Computed values

When an isolated Ar⁰–Co⁰ atom pair (lowest-energy electronic solution found, vs. two non-interacting atoms) is calculated with scalar-relativistic MP2 (remark: not checked against measurements), the V(r = 0.2 Å) is 9218.9 eV, the V(r = 0.25 Å) is 5756.8 eV, the V(r = 0.35 Å) is 2505.7 eV, the V(r = 0.4 Å) is 1740.8 eV, the V(r = 0.45 Å) is 1255.8 eV and the V(r = 0.5 Å) is 935.7 eV. We ran scalar-relativistic MP2 on an isolated Fe⁰–Sr⁰ atom pair (lowest-energy electronic solution found, vs. two non-interacting atoms) (remark: not checked against measurements; less sure, as one determinant describes the pair poorly) and found that its V(r = 0.6 Å) is 906.7 eV, its V(r = 0.7 Å) is 529.2 eV and its V(r = 2 Å) is 0.759 eV. We ran scalar-relativistic LDA on an isolated Ge⁰–Ta⁰ atom pair (lowest-energy electronic solution found, vs. two non-interacting atoms) (remark: not checked against measurements) and found that its V(r = 0.35 Å) is 8095.2 eV, its V(r = 0.4 Å) is 5471.1 eV, its V(r = 0.45 Å) is 3833.4 eV, its V(r = 0.5 Å) is 2754.3 eV, its V(r = 0.6 Å) is 1460.3 eV and its V(r = 0.7 Å) is 797.1 eV. We ran scalar-relativistic CCSD(T) on an isolated Sr⁰–Mo⁰ atom pair (lowest-energy electronic solution found, vs. two non-interacting atoms) (remark: not checked against measurements) and found that its V(r = 0.4 Å) is 4664.9 eV, its V(r = 0.45 Å) is 3341.8 eV, its V(r = 0.5 Å) is 2383.4 eV, its V(r = 0.6 Å) is 1311.9 eV, its V(r = 0.7 Å) is 788.0 eV and its V(r = 0.8 Å) is 494.3 eV. We ran scalar-relativistic CCSD(T) on an isolated pair of neutral He and Tc atoms (lowest electronic state found, relative to the separate atoms) (remark: not checked against measurements) and found that its V(r = 0.7 Å) is 70.36 eV, its V(r = 0.8 Å) is 43.52 eV, its V(r = 0.9 Å) is 27.46 eV, its V(r = 1 Å) is 17.45 eV, its V(r = 1.1 Å) is 11.16 eV and its V(r = 1.2 Å) is 7.235 eV. We ran scalar-relativistic r²SCAN on an isolated Sr⁰–Cs⁰ atom pair (lowest-energy electronic solution found, vs. two non-interacting atoms) (remark: not checked against measurements) and found that its V(r = 3.75 Å) is 0.216 eV, its V(r = 4 Å) is 0.011 eV and its V(r = 4.4 Å) is -0.172 eV. When an isolated Cu⁰–Rh⁰ atom pair (lowest-energy electronic solution found, vs. two non-interacting atoms) is calculated with scalar-relativistic PBE0 (remark: not checked against measurements), the V(r = 0.3 Å) is 8261.2 eV, the V(r = 0.35 Å) is 5548.6 eV, the V(r = 0.4 Å) is 3841.2 eV, the V(r = 0.45 Å) is 2752.9 eV, the V(r = 0.5 Å) is 2018.7 eV and the V(r = 0.6 Å) is 1051.7 eV. We ran scalar-relativistic CCSD(T) on an isolated Ti⁰–Ta⁰ atom pair (lowest-energy electronic solution found, vs. two non-interacting atoms) (remark: not checked against measurements; lacks spin-orbit coupling, which matters here) and found that its V(r = 1.1 Å) is 78.50 eV, its V(r = 1.2 Å) is 47.23 eV, its V(r = 1.3 Å) is 27.53 eV, its V(r = 1.4 Å) is 15.23 eV and its V(r = 1.5 Å) is 7.578 eV.